M06-SX run on MnCu2SiSe4 (space group I-42m), biaxially strained by +0.8% in the (001) plane finished: net magnetic moment μ = 0.62 μB per atom
MS-B86bl run on AgTi (space group Pmma) finished: net magnetic moment μ = 0.68 μB per atom
MS1 run on Co3CdO4 (space group P-4m2) (remark: not the ground state) finished: net magnetic moment μ = 1.12 μB per atom
HISS run on Ga2CoSe4 (space group I-42m), biaxially strained by -1.5% in the (001) plane finished: net magnetic moment μ = 0.00 μB per atom
PBEsol run on CoRhFeSi (space group F-43m), -2% [001] uniaxial strain finished: net magnetic moment μ = 1.17 μB per atom
LDA run on Na3MnH6 (space group R-3), -3.6% biaxial strain in the (11-20) plane finished: net magnetic moment μ = 0.20 μB per atom
optPBE-vdW run on PbPd2Mn (space group Fm-3m) finished: net magnetic moment μ = 1.10 μB per atom
r²SCAN run on Pt2MnTi (space group I4/mmm) finished: net magnetic moment μ = 0.98 μB per atom
GAM run on Sn4Cr (space group Im-3m), in the CrAl4 lattice finished: net magnetic moment μ = 0.37 μB per atom
HSE06 run on MnSnBr6 (space group R-3) finished: net magnetic moment μ = 0.00 μB per atom
HSE06 run on CuSrLiClF5 (space group P1) finished: net magnetic moment μ = 0.22 μB per atom
r²SCAN run on hexagonal Co3N finished: net magnetic moment μ = 0.93 μB per atom
WC run on L21 GaCo2Ti finished: net magnetic moment μ = 0.24 μB per atom; vs lab value: saturation moment per atom = 0.2 μB (L2_1)
HSE06 run on GdY5Ag4Al2 (space group I4/mmm) finished: net magnetic moment μ = 0.60 μB per atom
r2SCAN+rVV10 run on MoNiO3 (space group R-3), biaxially strained by +2% in the (0001) plane, cell otherwise fixed finished: net magnetic moment μ = 0.20 μB per atom
HSE06 run on Rb4RhO4 (space group C2/m) finished: net magnetic moment μ = 0.33 μB per atom
PBEsol run on MnSrGe (space group P4/nmm), -1% [001] uniaxial strain finished: net magnetic moment μ = 0.73 μB per atom
r2SCAN+rVV10 run on FeNiP (space group P-62m), +3.6% shear strain between [11-20] and [0001] finished: net magnetic moment μ = 0.72 μB per atom
PBEsol+SOC run on BiVTe (space group Pmn21) (remark: not the ground state) finished: net magnetic moment μ = 0.74 μB per atom
HSE06 run on Ir2FeTa (space group I-4m2) (remark: not the ground state) finished: net magnetic moment μ = 0.87 μB per atom
AM05+SOC run on CoLaAs (space group I41md), in the LaRhAs lattice finished: net magnetic moment μ = 0.13 μB per atom
vdW-DF-C09 run on ZnFe2MnN (space group P4/mmm), biaxially strained by -1% in the (110) plane finished: net magnetic moment μ = 1.07 μB per atom
PBEsol run on FeTe (space group Fm-3m) (remark: not the ground state) finished: net magnetic moment μ = 1.27 μB per atom
LDA run on BiOsBa2O6 (space group R-3), +1.5% [1-100] uniaxial strain (remark: not the ground state) finished: net magnetic moment μ = 0.30 μB per atom
mBEEF run on RuNi (space group Pm-3m), in the NiMn lattice finished: net magnetic moment μ = 0.00 μB per atom
r²SCAN run on IrRbF6 (space group R-3m), in the KIrF6 lattice finished: net magnetic moment μ = 0.25 μB per atom
PBEsol+SOC run on AlCo7 (space group Fm-3m), uniaxial [001] strain of +1.5%, laterally clamped finished: net magnetic moment μ = 1.28 μB per atom
OFR2 run on BiRu2Mn (space group Fm-3m), in the MnRu2Sb lattice finished: net magnetic moment μ = 1.01 μB per atom
PBEsol run on MoRh2Al (space group I4/mmm) finished: net magnetic moment μ = 0.05 μB per atom
mTASK run on VMg3O4 (space group P2/c), biaxially strained by -1.2% in the (100) plane finished: net magnetic moment μ = 0.00 μB per atom
PBEsol run on Al4Co5Ge (space group P4/mmm), uniaxial [001] strain of +1%, laterally clamped finished: net magnetic moment μ = 0.12 μB per atom
HLE16 run on ZnMn3S2Te2 (space group Pm), under +2.4% shear between [001] and [010] finished: net magnetic moment μ = 0.00 μB per atom